Computed values

Calculations on the band of the bend of SiH bonded to Ge and two Si (2 modes per cell) at the reacting site after the step Si2H6(g) → Si2H5* + H* (at two bonded surface atoms (bare Ge and bare Ge)) on (110)-oriented silicon with hydrogen surface termination outside the reaction site (cell covering 1.3 square nanometres) with r2SCAN+rVV10 (remark: the product may have lower forms) yield an intensity-weighted band centre (harmonic) of 630 cm-1 and a harmonic frequency ω of the deuterated analog (D for H) of 472 cm-1.